{"formula": "Al3CuTi2", "sg": "P6_3/mmc", "xc": "PET-OMat-S (machine-learned potential)", "remark": "without LO-TO splitting", "highest-frequency Γ mode without LO–TO splitting [cm^-1]": 509}
{"formula": "MoNbTi2C4", "sg": "R-3m", "xc": "PET-OMAD-S (machine-learned potential)", "remark": "without LO-TO splitting", "highest-frequency Γ mode without LO–TO splitting [cm^-1]": 700}
{"formula": "HgGe2S2", "sg": "R-3m", "xc": "DFT-PBEsol", "remark": "without LO-TO splitting", "highest-frequency Γ mode without LO–TO splitting [cm^-1]": 337}
{"formula": "Mo3W4", "sg": "R3m", "xc": "PET-OMat-S (machine-learned potential)", "remark": "without LO-TO splitting", "highest-frequency Γ mode without LO–TO splitting [cm^-1]": 225}
{"formula": "NiPdFe2", "sg": "I4/mmm", "xc": "MACE-MPA-0 (machine-learned potential)", "remark": "without LO-TO splitting", "highest-frequency Γ mode without LO–TO splitting [cm^-1]": 232}
{"formula": "Ti2MnFe", "sg": "P4/mmm", "xc": "DFT-PBEsol", "remark": "without LO-TO splitting", "highest-frequency Γ mode without LO–TO splitting [cm^-1]": 358}
{"formula": "VRuAg2", "sg": "P4/nmm", "xc": "DFT-PBEsol", "remark": "without LO-TO splitting", "highest-frequency Γ mode without LO–TO splitting [cm^-1]": 337}
{"formula": "Al4RhYGe2", "sg": "R-3m", "xc": "PET-OMAD-S (machine-learned potential)", "remark": "without LO-TO splitting", "highest-frequency Γ mode without LO–TO splitting [cm^-1]": 306}
{"formula": "TiAgCuAl", "sg": "P4mm", "xc": "PET-OMAD-S (machine-learned potential)", "remark": "without LO-TO splitting", "highest-frequency Γ mode without LO–TO splitting [cm^-1]": 322}
{"formula": "NiMg5", "sg": "P4/mmm", "xc": "EAM (force field)", "remark": "doubtful: it relaxed to a cell whose proportions differ from the given one's by over 8%; without LO-TO splitting", "highest-frequency Γ mode without LO–TO splitting [cm^-1]": 270}
{"formula": "Mo2W2Ta3", "sg": "P-1", "xc": "DFT-PBEsol", "remark": "without LO-TO splitting", "highest-frequency Γ mode without LO–TO splitting [cm^-1]": 229}
{"formula": "RhTa2", "sg": "I4/mcm", "xc": "PET-OMAD-S (machine-learned potential)", "remark": "without LO-TO splitting", "highest-frequency Γ mode without LO–TO splitting [cm^-1]": 308}